Computed values

Task: estimate the DFT-LDA result for an SnS-type monolayer of GeSe at the transition state of uniform polarization reversal (doped by two symmetric gates, carriers at 300 K, atoms held fixed) (remark: not checked against measurements).
Answer: electronic free energy relative to its polar form with 10×10¹³ holes per cm² 20.90 meV per 4-atom cell, electronic free energy relative to its polar form with 3×10¹³ holes per cm² 19.62 meV per 4-atom cell, electronic free energy relative to its polar form with 1×10¹³ holes per cm² 19.31 meV per 4-atom cell, electronic free energy relative to its polar form with no carriers 19.46 meV per 4-atom cell, electronic free energy relative to its polar form with 1×10¹³ electrons per cm² 16.12 meV per 4-atom cell and electronic free energy relative to its polar form with 3×10¹³ electrons per cm² 9.36 meV per 4-atom cell